Simulation summary

Crystal; System; Theory; Remark; Initial-state chemical shift of the O 1s binding energy from its mean in the defect-free film [eV]; Initial-state O 1s core-level binding energy shift relative to the same atom in the defect-free structure [eV]
non-crystalline In-Ga oxide of metal composition In:Ga = 1:5; "O atom (bonded to 3 Ga; 3.05 Å from the defect) at an O vacancy (charge 0; the missing O was bonded to 1 In and 2 Ga; nearest metals Ga at 1.3 Å, Ga at 1.4 Å, In at 2.6 Å, Ga at 3.3 Å and In at 3.7 Å)"; r2SCAN; "not checked against measurements; a learned potential made the glass; with the core hole its sign may differ"; -0.28; -0.11
non-crystalline Ga-Zn oxide of metal composition Ga:Zn = 5:1; "O atom (bonded to 2 Ga and 1 Zn; 2.57 Å from the defect) at an O vacancy with two H 2.7 and 4.2 Å away (charge +2; as one H on metal and a hydroxyl; the missing O was bonded to 3 Ga; the metals nearest to the vacant site are Ga at 2.0 Å, Ga at 2.1 Å, Ga at 2.4 Å, Ga at 2.8 Å and Ga at 3.4 Å)"; r2SCAN; "not checked against measurements; a learned potential made the glass; without the cell's charged background, about 0.2 eV higher per unit of positive charge; with the core hole its sign may differ"; -0.03; -0.10
non-crystalline In-Zn oxide of metal composition In:Zn = 2:1; "O atom (bonded to 2 In and 2 Zn; 2.80 Å from the defect) at an O vacancy holding one H (charge -1; as H on metal; the missing O was bonded to 2 In and 2 Zn; nearest metals Zn at 1.8 Å, In at 1.8 Å, Zn at 2.3 Å, In at 2.3 Å and Zn at 3.3 Å)"; r2SCAN; "not checked against measurements; a learned potential made the glass; the structure isn't a minimum in HSE06; it may ionize in a larger cell; metals trap two of the electrons, and in HSE06 such forms are almost never as stable as charge +1; without the cell's charged background, about 0.2 eV higher per unit of positive charge; with the core hole its sign may differ"; 0.28; 0.02
amorphous 5:1:6 indium-gallium-zinc oxide; "O atom (bonded to 1 In and 3 Zn; 3.76 Å from the defect) at an O vacancy (charge 0; the missing O was bonded to 2 In and 2 Zn; nearest metals In at 1.7 Å, Zn at 1.7 Å, In at 2.4 Å, Zn at 2.7 Å and Zn at 3.1 Å)"; r2SCAN; "not checked against measurements; a learned potential made the glass; with the core hole its sign may differ"; 0.31; 0.13
amorphous 2:3:1 indium-gallium-zinc oxide; "O atom (bonded to 1 In and 2 Ga; 2.86 Å from the defect) at interstitial H (charge -1; as H on metal; nearest metals Ga at 1.9 Å, In at 1.9 Å, Ga at 3.0 Å, Ga at 3.2 Å and Ga at 3.3 Å)"; r2SCAN; "not checked against measurements; a learned potential made the glass; usually not the lowest form at this charge; without the cell's charged background, about 0.2 eV higher per unit of positive charge; with the core hole its sign may differ"; 0.32; 0.01
amorphous In-Ga oxide (In:Ga = 1:2); "O atom (bonded to 1 In and 2 Ga; 3.69 Å from the defect) at interstitial H (charge -1; as a hydroxyl; nearest metals Ga at 2.4 Å, Ga at 2.5 Å, Ga at 2.7 Å, Ga at 2.8 Å and In at 3.2 Å)"; r2SCAN; "not checked against measurements; a learned potential made the glass; it may ionize in a larger cell; metals trap two of the electrons, and in HSE06 such forms are almost never as stable as charge +1; without the cell's charged background, about 0.2 eV higher per unit of positive charge; with the core hole its sign may differ"; 0.04; -0.23
amorphous In-Ga-Zn oxide (In:Ga:Zn = 1:3:6); "O atom (bonded to 2 Ga and 1 Zn; 2.62 Å from the defect) at interstitial H (charge -1; as H on metal; nearest metals Zn at 1.6 Å, Zn at 1.7 Å, Zn at 2.8 Å, Zn at 2.8 Å and Ga at 2.9 Å)"; r2SCAN; "not checked against measurements; a learned potential made the glass; usually not the lowest form at this charge; includes a lasting rearrangement of the glass; without the cell's charged background, about 0.2 eV higher per unit of positive charge; with the core hole its sign may differ"; 0.14; -0.27
a-In2O3; "O atom (bonded to 4 In; 3.78 Å from the defect) at two interstitial H from a split H2 (charge 0; as one H on metal and a hydroxyl; the metals nearest to either H are In at 1.7 Å, In at 2.7 Å, In at 2.8 Å, In at 2.9 Å and In at 3.2 Å)"; r2SCAN; "not checked against measurements; a learned potential made the glass; includes a lasting rearrangement of the glass; with the core hole its sign may differ"; 0.31; -0.12
amorphous In-Ga-Zn oxide (In:Ga:Zn = 1:1:4); "O atom (bonded to 2 Ga and 2 Zn; 3.58 Å from the defect) at interstitial H (charge +1; as a hydroxyl; nearest metals Zn at 2.4 Å, Ga at 2.4 Å, Zn at 2.6 Å, In at 2.7 Å and Ga at 2.8 Å)"; r2SCAN; "not checked against measurements; a learned potential made the glass; includes a lasting rearrangement of the glass; without the cell's charged background, about 0.2 eV higher per unit of positive charge; with the core hole its sign may differ"; 0.11; 0.20
non-crystalline In-Zn oxide of metal composition In:Zn = 1:2; "O atom (bonded to 2 In and 2 Zn; 2.93 Å from the defect) at an O vacancy (charge +2; the missing O was bonded to 1 In and 3 Zn; nearest metals Zn at 2.1 Å, Zn at 2.3 Å, In at 2.6 Å, Zn at 2.9 Å and Zn at 2.9 Å)"; r2SCAN; "not checked against measurements; a learned potential made the glass; without the cell's charged background, about 0.2 eV higher per unit of positive charge; with the core hole its sign may differ"; 0.63; 0.35
amorphous In-Ga-Zn oxide (In:Ga:Zn = 4:1:1); "O atom (bonded to 2 In and 1 Ga; 3.52 Å from the defect) at interstitial H (charge -1; as H on metal; nearest metals In at 1.8 Å, Zn at 2.0 Å, In at 2.6 Å, Ga at 3.0 Å and Ga at 3.2 Å)"; r2SCAN; "not checked against measurements; a learned potential made the glass; usually not the lowest form at this charge; without the cell's charged background, about 0.2 eV higher per unit of positive charge; with the core hole its sign may differ"; 0.17; -0.04
amorphous Ga-Zn oxide (Ga:Zn = 2:1); "O atom (bonded to 2 Ga and 1 Zn; 2.92 Å from the defect) at an O vacancy with one H 3.5 Å away (charge -1; as H on metal; the missing O was bonded to 2 Ga and 1 Zn; the metals nearest to the vacant site are Ga at 1.3 Å, Ga at 1.8 Å, Zn at 2.1 Å, Ga at 3.2 Å and Ga at 3.5 Å)"; r2SCAN; "not checked against measurements; a learned potential made the glass; metals trap two of the electrons; without the cell's charged background, about 0.2 eV higher per unit of positive charge; with the core hole its sign may differ"; -0.34; -0.02